Calculated properties

compound & case & functional & remark & ¹¹⁵In quadrupolar coupling constant C_Q [MHz] \\
\hline
amorphous InGaZnO4 & In atom (bonded to 5 O at 2.03 to 2.54 Å), defect-free, quenched sample 5 & HSE06 on r2SCAN geometries & such values missed their lab check, which had only other elements; a learned potential made the glass & 199 \\